Computed values

Task: estimate the HSE06-D3(BJ) on r2SCAN+rVV10 geometries result for a bilayer of GaSe-type Ga2SeTe (Te-Ga-Ga-Se from the bottom) on GaSe-type Ga2SeTe (Se-Ga-Ga-Te from the bottom) in AbbA AbbA stacking (sites lettered from the bottom, anions in capitals) (remark: not checked against measurements; sensitive to the layer spacing, which this method didn't relax).
Answer: energy relative to AbbA BccB stacking 135.59 meV per unit cell

Q: What does r2SCAN+rVV10 give for a bilayer of GaSe-type Ga2SSe (Se-Ga-Ga-S from the bottom) on GaS with its upper layer shifted 5/12 of the cell's long diagonal from AbbA AbbA stacking (sites lettered from the bottom, anions in capitals, strained to a common lattice, AbbA BccB is at 1/3) (remark: not checked against measurements)?
A: The energy relative to AbbA BccB stacking is 6.60 meV per unit cell, the interlayer spacing between the facing atomic planes is 3.337 Å and the electrostatic potential step (vacuum above minus below) is -219.8 mV.